Relaxed structures from a DFT study of these cases:
- solid Al(C8H7F3NO2)3 (C8H7F3NO2 has SMILES Cc1nc(C=C([O-])C(F)(F)F)oc1C); molecular crystal
- gaseous Al(C8H7F3NO2)3 (C8H7F3NO2 has SMILES Cc1nc(C=C([O-])C(F)(F)F)oc1C)

They can include metastable forms, forms that only their symmetry keeps from distorting, and reference structures, such as a clean host or a free molecule. Many lattices were held, and may come from another functional.

The crystal (Al(C8H7F3NO2)3), relaxed in rev-vdW-DF2 with the lattice free:
{"group": "Pbca", "cell": {"a": 16.86, "b": 17.547, "c": 18.328}, "sites": [["Al", "8c", 0.2465, 0.1479, 0.7028], ["C", "8c", 0.0219, 0.7202, 0.0153], ["C", "8c", 0.0406, 0.1159, 0.104], ["C", "8c", 0.05, 0.0666, 0.3364], ["C", "8c", 0.0786, 0.7431, 0.0728], ["C", "8c", 0.0813, 0.1811, 0.1383], ["C", "8c", 0.0831, 0.1947, 0.7912], ["C", "8c", 0.0835, 0.619, 0.8225], ["C", "8c", 0.1007, 0.0775, 0.8682], ["C", "8c", 0.1012, 0.2368, 0.7271], ["C", "8c", 0.1043, 0.0216, 0.2902], ["C", "8c", 0.1198, 0.1259, 0.8021], ["C", "8c", 0.12, 0.5541, 0.7823], ["C", "8c", 0.1236, 0.6941, 0.5872], ["C", "8c", 0.128, 0.6214, 0.5456], ["C", "8c", 0.1447, 0.7231, 0.1745], ["C", "8c", 0.1455, 0.2246, 0.121], ["C", "8c", 0.1658, 0.6848, 0.2398], ["C", "8c", 0.1668, 0.0016, 0.54], ["C", "8c", 0.1931, 0.2242, 0.0526], ["C", "8c", 0.1951, 0.008, 0.2049], ["C", "8c", 0.206, 0.7249, 0.2922], ["C", "8c", 0.2156, 0.0236, 0.6064], ["C", "8c", 0.222, 0.6889, 0.366], ["C", "8c", 0.2457, 0.0306, 0.1467], ["F", "8c", 0.0426, 0.1079, 0.9115], ["F", "8c", 0.0756, 0.0064, 0.848], ["F", "8c", 0.0886, 0.0223, 0.5481], ["F", "8c", 0.1657, 0.0673, 0.9117], ["F", "8c", 0.1676, 0.5747, 0.0256], ["F", "8c", 0.1839, 0.7288, 0.4201], ["F", "8c", 0.1931, 0.0379, 0.4786], ["F", "8c", 0.1972, 0.6153, 0.3704], ["F", "8c", 0.199, 0.19, 0.3831], ["H", "8c", 0.0111, 0.0284, 0.3675], ["H", "8c", 0.0129, 0.1047, 0.3031], ["H", "8c", 0.0241, 0.7394, 0.4697], ["H", "8c", 0.0242, 0.6235, 0.3953], ["H", "8c", 0.0278, 0.6005, 0.8484], ["H", "8c", 0.0366, 0.6631, 0.9942], ["H", "8c", 0.0378, 0.2159, 0.8283], ["H", "8c", 0.0397, 0.2182, 0.4641], ["H", "8c", 0.0531, 0.0624, 0.1335], ["H", "8c", 0.0606, 0.1089, 0.0474], ["H", "8c", 0.0697, 0.6666, 0.7855], ["H", "8c", 0.0821, 0.6203, 0.5033], ["H", "8c", 0.0832, 0.1022, 0.3755], ["H", "8c", 0.1183, 0.5723, 0.582], ["H", "8c", 0.1237, 0.6408, 0.8651], ["H", "8c", 0.1459, 0.6266, 0.2485], ["H", "8c", 0.1639, 0.1891, 0.0108], ["H", "8c", 0.186, 0.6141, 0.5194], ["H", "8c", 0.1994, 0.2174, 0.5315], ["H", "8c", 0.2467, 0.7012, 0.0601], ["H", "8c", 0.25, 0.5908, 0.1338], ["N", "8c", 0.1588, 0.2245, 0.6788], ["N", "8c", 0.1667, 0.708, 0.6515], ["N", "8c", 0.1784, 0.5621, 0.7283], ["O", "8c", 0.0527, 0.2056, 0.2056], ["O", "8c", 0.0922, 0.6903, 0.1282], ["O", "8c", 0.1525, 0.0613, 0.2415], ["O", "8c", 0.1725, 0.0944, 0.7602], ["O", "8c", 0.2171, 0.0969, 0.6175], ["O", "8c", 0.2306, 0.7052, 0.7872]]}

A free molecule (1 Al, 24 C, 9 F, 21 H, 3 N and 6 O atoms), relaxed in rev-vdW-DF2:
64
pbc="F F F"
H 2.22 3.867 1.598
H -4.461 0.971 0.742
H 3.536 -1.975 -0.314
H 3.203 2.584 -4.166
H 4.484 2.964 -2.99
H 3.265 4.193 -3.398
H -3.56 -2.032 4.859
H -2.43 -3.325 4.388
H -4.051 -3.239 3.649
H -0.988 -3.91 -3.734
H 0.311 -4.906 -3.026
H 0.695 -3.707 -4.281
H -0.025 0.695 -3.065
H 1.474 -0.27 -3.075
H 1.339 1.165 -4.112
H 0.303 -2.766 1.75
H -0.369 -3.222 3.335
H 0.578 -1.719 3.154
H -2.167 -0.744 -2.504
H -2.549 -1.666 -1.042
H -2.415 -2.507 -2.606
F -1.081 3.877 3.303
F 1.056 4.244 3.664
F 0.149 2.333 4.262
F -2.785 3.386 -1.543
F -3.397 1.658 -2.749
F -4.722 2.419 -1.167
F 4.714 -1.166 1.618
F 3.266 -0.863 3.246
F 3.934 0.845 2.038
O 2.664 3.22 -0.906
O -3.515 -0.889 2.335
O 1.529 -2.759 -1.819
O -0.413 1.797 1.555
O -1.492 0.993 -0.815
O 1.332 -0.116 1.39
C 1.554 3.099 1.217
C -3.42 0.719 0.557
C 2.592 -1.487 -0.088
C 1.769 2.599 -0.092
C -2.784 -0.225 1.403
C 1.459 -1.769 -0.891
C 2.548 2.608 -2.147
C -2.643 -1.788 2.941
C 0.252 -2.872 -2.36
C 1.604 1.634 -2.049
C -1.418 -1.639 2.366
C -0.544 -1.947 -1.757
C 0.457 2.684 1.927
C -2.731 1.244 -0.502
C 2.429 -0.699 1.023
N 1.134 1.614 -0.727
N -1.517 -0.634 1.392
N 0.241 -1.233 -0.834
C 3.419 3.115 -3.23
C -3.201 -2.64 4.013
C 0.058 -3.902 -3.403
C 1.072 0.755 -3.128
C -0.16 -2.374 2.669
C -1.993 -1.701 -1.991
C 0.152 3.292 3.288
C -3.418 2.181 -1.48
C 3.593 -0.475 1.978
Al -0.137 0.41 0.328
